Computed values

B3LYP-D4/C-PCM with 12 explicit outer waters predicts that [Y(C4H3O6)(H2O)5](aq) (square antiprismatic, singlet, ligand bound by 1 alcohol O and 2 carboxyl O, protonated at alcohol O; ligand, in any protonation state: L-tartrate) has a mean bond length from Y to the ligand's alcohol O of 2.286 Å, a mean bond length from Y to the ligand's carboxyl O of 2.383 Å, a mean bond length from Y to water of 2.444 Å, a number of hydrogen bonds donated to the outer waters of 9 and a number of hydrogen bonds accepted from the outer waters of 9.